Computed values

the reaction of the F⁻ anion with Sn(OH)3–OSn(OH)3 (model compound for SnO2) that cleaves the Sn–O linkage in water (with 4 extra explicit water molecules and 1 M etchant, route where the new group first attaches to the metal) was studied in ωB97M-V/C-PCM//B3LYP-D4 (remark: this method missed its lab check; the change with temperature is unreliable; the metal has fewer neighbors than in many solids, so may react far more easily than its film; the metal may hold too few waters; ωB97M-V's barriers on metals are below measured ones; forms with a further bridge, which can be much lower, were left out), where its log10 of the Eyring rate per bond in s⁻¹ (80 °C, 1 mol/L of etchant) equals 6.0.
Within r²SCAN on r²SCAN+rVV10 geometries, an O atom (bonded to C; 5.3 Å above the adsorbate-free surface's top heavy atom) of intact adsorbed W(CO)6 on bare m-ZrO2(-111) surface (at a coverage of 0.75/nm²) is found to have a Bader charge of O (ground state) of -1.14 e, a Bader charge of O (with the core hole, counting its charge) of -0.68 e and an adsorbate's gain of Bader electrons with the core hole (which overstates the charge transfer) of 0.16.
Within RPBE//rev-vdW-DF2, SiH2I2(ads) → SiHI2(ads) + H(ads) on Si-terminated RhSi(011), MnP structure with axes b < a < c, at an Cl precoverage of 8.8 nm⁻² (surface cell area 1.58 nm²) (remark: any barrier to entering the layer is left out; no saddle, and the path may rise further) is found to have an energy of the proposed path's top relative to the gas-phase reactant of 1.95 eV.
Within HSE, V_O near the Si4O5N2/Si(001) interface (0.8 Å into the amorphous Si4O5N2 from interface 1, total charge 0, reaction: among the atoms of Si-Si + HF, a step that breaks F-H and forms Si-F and Si-H) (remark: one path at one site in one model; a more direct path may be much lower; an end point may not be fully relaxed; may include a change elsewhere in the stack; more than one step, with one saddle converged; the products have a lower arrangement; not checked against measurements) is found to have a reverse barrier of 3.14 eV.
Within HISS, Sb on Si's site with added H near the interface of nitrided SiO2 on the polar faces of 4H-SiC (3.1 Å into the 4H-SiC from interface 1 (4H-SiC Si face (0001), SiO2 nitrided)) (remark: one site in one model; its depth differs with its charge; not checked against measurements) is found to have a binding energy (positive if bound) relative to a free H atom (charge +1 before and after) of 1.88 eV, a binding energy (positive if bound) relative to a free H atom (charge 0 before and after) of 3.78 eV, a binding energy (positive if bound) relative to a free H atom (Fermi level at the VBM of 4H-SiC) of 3.32 eV, a binding energy (positive if bound) relative to a free H atom (Fermi level at mid-gap of 4H-SiC) of 2.18 eV and a binding energy (positive if bound) relative to a free H atom (Fermi level at the CBM of 4H-SiC) of 3.65 eV.
Within rev-vdW-DF2, the reaction Rh(hfac)(CO)2* + H* → Rh(CO)2* + Hhfac* on Rh(100) (Hhfac: hexafluoroacetylacetone (enol), hfac: hexafluoroacetylacetonate) (remark: this method puts whole depositions too far uphill) is found to have a reaction energy (each species adsorbed separately) of 0.09 eV.
Within BEEF-vdW on rev-vdW-DF2 geometries, an ordered monolayer of the sulfonic acid C8H18O3S (R-SO3H → RSO3* + H*, R = octyl, H* on a surface anion) on pristine (100) face of MgO (remark: not checked against measurements; a small difference, which magnifies errors) is found to have a reaction energy per added molecule (on going from 3.25 to 3.79 per nm², negative if favourable) of 1.3 eV and a reaction energy per added molecule (on going from 3.79 to 4.55 per nm², negative if favourable) of -3.3 eV.
Within DD-PBE0 on HSE06 geometries, a Pb-for-Hf substitution (Pb(Hf)) in monoclinic hafnia (charge +1, spin 1/2, about C1 symmetry, nucleus: O with 2 Hf at 2.14 to 2.17 Å and 1 Pb at 2.35 Å, with the most spin) is found to have an isotropic ¹⁷O hyperfine coupling a of -40.6 MHz, an axial ¹⁷O hyperfine coupling b (A∥ = a + 2b) of -115 MHz, a quadrupole coupling eQVzz/h of ¹⁷O of -13.2 MHz and a net spin on the atom (in its Voronoi cell) of 0.776 electrons.
Within r²SCAN+rVV10 on rescaled rev-vdW-DF2 geometries, atomic F on the stepped Ir(211) surface (F coverage 1.4 atoms/nm², lowest-energy site) (remark: the same calculation in rev-vdW-DF2 missed its lab check on pure metals) is found to have an adsorption energy (F taken from gaseous HF minus ½ H2, negative if exothermic) of -0.58 eV.
Within HSE, the Sc-Sc pair (Sc(Si)–Sc(Si)) in 4H-silicon carbide (both on k sites of Si, spin moment 0 μB in charge state 0 and 1 μB in charge state -1, metastable in charge state -1) (remark: the spin is unsure; may be a broken-symmetry spin state; such values missed their lab check) is found to have a relaxation energy (charge 0, from the geometry of charge -1) of 0.34 eV, a Huang Rhys factor (charge 0, from the geometry of charge -1) of 6.2, an effective phonon energy (charge 0, along the 0/-1 configuration coordinate) of 46 meV, a relaxation energy (charge -1, from the geometry of charge 0) of 0.43 eV, a Huang Rhys factor (charge -1, from the geometry of charge 0) of 7.7 and an effective phonon energy (charge -1, along the 0/-1 configuration coordinate) of 50 meV.
Within CCSD(T)//ωB97X-D3(BJ), Al(CH3)3 + CH3SH → Al(CH3S)(CH3)2 + CH4 (gas-phase protonolysis) (remark: the same calculation in ωB97M-V missed its lab check on activation energies) is found to have an activation enthalpy at 298 K (from separated reactants, singlet path) of 17.5 kJ/mol.
the gas-phase dissociation Si(NMe2)3⁺ → Si(NMe2)2 + NMe2⁺ (rearranged) was studied in ωB97M-V//ωB97X-D3(BJ) (remark: not checked against measurements), where its dissociation energy at 0 K equals 2.86 eV.
An N atom (in NH; bonded to H, and to O of the surface; donating an H bond to O) of reacted atomic N (turned into NH (with H from the slab, on O)) on hydroxylated α-Al2O3(0001), with 15.3 bridging OH per nm² (coverage 0.73 per nm²) was studied in r²SCAN on r²SCAN+rVV10 geometries (remark: other products may be lower), where its Bader charge of N (ground state) equals -0.29 e and its local spin moment of N (ground state) equals 0.53 μB.
Within ωB97M-V/C-PCM//B3LYP-D4, the aqueous cleavage of the Ge-O bond of Ge(OH)3-OGe(OH)3 (a cluster model of GeO2) by HF2⁻ (2 further explicit waters, etchant at 1 mol/L, associative path) (remark: this method missed its lab check) is found to have a Gibbs energy of the reactant complex relative to the separated reactants (25 °C) of -7.6 kJ/mol, a Gibbs energy of the first transition state relative to the separated reactants (Ge-F forms and H transfer, 25 °C) of -1.0 kJ/mol, a Gibbs energy of the intermediate relative to the separated reactants (adduct, 25 °C) of -11.8 kJ/mol, a Gibbs energy of the second transition state relative to the separated reactants (Ge-O breaks and H transfer, 25 °C) of 6.7 kJ/mol and a Gibbs energy of the product complex relative to the separated reactants (25 °C) of -32.2 kJ/mol.
Within RPBE//rev-vdW-DF2, SiH3Cl* → SiH3* + Cl* on Ni/Si-terminated NiSi(111) with 1.9 EtCp/nm² preadsorbed (surface cell area 1.54 nm²) (remark: the clean surface was searched harder than the layer; it binds differently on the clean surface; the clean surface's cell may differ in width) is found to have an energy of the transition state less that on the clean surface, both relative to the gas of -0.33 eV.
an extra Ti atom in amorphous AlN (mean over cells' lowest sites) was studied in r²SCAN (remark: not checked against measurements; a learned potential made the glass), where its transition level above valence band (+4/+2) equals 0.74 eV.
Within PBEsol on rescaled r²SCAN geometries, Cl bound to a monovacancy in hafnium (Hf) (P63/mmc) (equilibrium vacancies, 1 bar HCl + 1 bar H2, compound formation excluded) (remark: not checked against measurements) is found to have a log10 of the solubility in Cl atoms per host atom (100 °C) of -24.5, a log10 of the solubility in Cl atoms per host atom (400 °C) of -15.4 and a log10 of the solubility in Cl atoms per host atom (800 °C) of -11.1.
An N atom (bonded to 2 C and Zr) of intact adsorbed Zr(NEtMe)4 on adsorbate-free cubic-phase TaN(100) with structural distortion (at a coverage of 0.65/nm²) was studied in r²SCAN on r²SCAN+rVV10 geometries (remark: the thin slab distorts; the surface is metastable, as it has a lower form; the hole is probably overscreened in this small cell; a charge-transfer final state, so the main line may lie higher), where its Bader charge of N (with the core hole, counting its charge) equals -1.20 e and its adsorbate's gain of Bader electrons with the core hole (which overstates the charge transfer) equals 0.70.
Ru at a Ni site of the [-111] Σ7 (321) symmetric tilt grain boundary in NiAl with the CsCl structure (Ni substitutional site, 0.5 Å off the boundary plane, 1 solute/0.92 nm²) was studied in r²SCAN (remark: not checked against measurements), where its segregation energy from a substitutional site in bulk NiAl (negative if bound) equals -0.02 eV.
a 6-atom Al cluster on bare RuAl(110) (lowest heaped or upright form) was studied in GGA-PBEsol, where its shortest Al-Al distance within the cluster equals 2.55 Å, its shortest distance to a surface Ru atom equals 2.34 Å, its net Bader charge on the cluster equals 4.45 e, its net Hirshfeld spin moment on the cluster equals 0.0 μB and its adhesion energy against the free cluster frozen in this shape (positive if bound) equals 15.78 eV.
Within optB88-vdW//rev-vdW-DF2, WF6 on Si-terminated tetragonal WSi2(112) with 18.5 preadsorbed W atoms per nm² (surface cell area 1.24 nm²) (remark: the same calculation in rev-vdW-DF2 missed its lab check on clean surfaces; an adsorbed state may be short-lived; it may split as it lands; the layer is metastable; it binds differently on the clean surface) is found to have a change in adsorption energy from the clean surface (positive if weaker) of -3.55 eV.
The Se-Ga pair (Se(Si)–Ga(Si)) in silicon (Si) (charge 0, spin 1/2, about C3v symmetry, nucleus: Si with 4 Si at 2.35 to 2.36 Å, 3.86 Å from the atom with the most spin, mean of 3 alike) was studied in r²SCAN on HSE06 geometries (remark: probably depends on the cell's size), where its net spin on the atom (in its Voronoi cell) equals 0.009 electrons.
Within PBEsol ΔSCF on r²SCAN+rVV10 geometries, a C atom (in C6H18N3Ti; bonded to 3 H and N; one of 6 alike) of reacted Ti(NMe2)4 (split into C6H18N3Ti (on N and Si) and C2H6N (on Si)) on clean β-Si3N4(0001) slab (at a coverage of 0.67/nm²) (remark: its lab check passed, but had no case like this; the surface is metastable, as it has a lower form; other products may be lower) is found to have a core-level C 1s binding energy (from the vacuum level of the adsorbate-free surface, calibrated to one measured line) of 291.07 eV.
Within GGA-PBEsol, the band of the bend of OH bonded to B (mixed with the Si-O stretch of O bonded to B and Si; B-O stretch of O bonded to B and Si; the highest in wavenumber of 3 such; one mode per cell) at the reacting site before the step B-O-H* + Hf(NMe2)4 → B-O-Hf(NMe2)3* + HNMe2 (earlier: BCl3 binds at O-H and loses Cl as HCl, then H2O replaces the grafted group's Cl with OH, releasing HCl (twice)) on α-cristobalite SiO2(101) with 4.9 single silanols per nm² (1.6 nm² cell) (remark: not checked against measurements) is found to have an infrared intensity (per cell, field normal to the surface) of 50 km/mol.
Within HSE, a Si dangling bond (backed by two Si and one Ge, a centre of the Pb family) with Sb in place of the Si near the interface of SiO2/Si0.75Ge0.25(001) strained to Si (0.9 Å deep in Si0.75Ge0.25, measured from interface 1) (remark: one site in one model) is found to have a net spin moment (charge state 0) of 0.00 μB, a length of the Sb atom's shortest bond, to Si (charge state 0) of 2.530 Å and an intrinsic atomic orbital (IAO) charge of the Sb atom (charge state 0) of 0.07 e.
Within TASK on r²SCAN geometries, cubic SrTiO3 (Pm-3m) with Cl on 2.08% of the O sites (1.0×10²¹ cm⁻³) (periodic array of neutral dopants, at the undoped r2SCAN lattice, no spin-orbit coupling) (remark: not checked against measurements; forms that distort the whole host were lower) is found to have a shift of the valence band edge on doping (aligned at the host's cores) of -0.052 eV, a spectral weight kept by the valence band edge of 96 %, a share of the valence band edge on Cl of 1.1 %, a shift of the conduction band edge on doping (aligned at the host's cores) of 0.069 eV, a spectral weight kept by the conduction band edge of 96 % and a share of the conduction band edge on Cl of 0.2 %.
a missing oxygen atom near the interface of o-HfO2(100) on a-SiO2 (distance into orthorhombic HfO2 from interface 2: 5.7 Å, site with 3 Hf bonds) was studied in HSE (remark: one site in one model; a metastable level; this method missed its lab check), where its transition level above valence band of orthorhombic HfO2 (0/-1) equals 5.35 eV, its transition level below conduction band of orthorhombic HfO2 (0/-1) equals 0.68 eV, its transition level above valence band of amorphous SiO2 (0/-1) equals 5.75 eV, its transition level below conduction band of amorphous SiO2 (0/-1) equals 1.73 eV, its transition level above valence band of orthorhombic HfO2 (-1/-2) equals 5.29 eV and its transition level below conduction band of orthorhombic HfO2 (-1/-2) equals 0.74 eV.
Ru interstitial in a-WO3 (net charge +1, mean of per-cell minimum-energy sites) was studied in r²SCAN (remark: this method missed its lab check; a learned potential made the glass; charge or spin leaves the guest in some cells), where its distance from Ru to its nearest atom equals 1.90 Å.
silver substituted for titanium at the (113) twin boundary in C54-structured TiSi2 (on the Ti site 0.5 Å from the boundary plane, 1 solute atom per 0.72 nm², a < b < c setting) was studied in r²SCAN (remark: not checked against measurements), where its segregation energy from a substitutional site in bulk TiSi2 (negative if bound) equals -0.67 eV.
Within PBEsol on r²SCAN+rVV10 geometries, a shorted capacitor of tetragonal (P42/nmc) ZrO2 (100) between O-ended IrO2(100) electrodes (8 cation planes thick, clamped to the polar phase's lattice, pseudocubic indices, fourfold axis in the plane along the polar phase's long axis, rutile IrO2 strained to fit the film, single domain) (remark: not checked against measurements) is found to have an out-of-plane electric field in the film (magnitude) of 0.0 MV/cm.
Within G0W0@ωB97X-D3(BJ)//ωB97X-D3(BJ), gaseous SbMe2(OiPr) (name: isopropoxodimethylantimony) is found to have a binding energy of occupied level 1 (counted from the highest, with levels of like energy grouped) of 8.7 eV.
the aqueous conversion of [Mg(C5H7O2)(OH)(H2O)3] (octahedral, singlet, ligand bound by 2 carbonyl O) to [Mg(C5H7O2)(OH)(H2O)2] (trigonal bipyramidal, singlet, ligand bound by 2 carbonyl O) (balanced by liquid water; ligand, in any protonation state: acetylacetonate) was studied in LC-ωPBE-D3(BJ)/SMD//B3LYP-D4 with no outer waters (remark: not checked against measurements), where its standard Gibbs energy change at 25 °C equals -1.5 kJ/mol.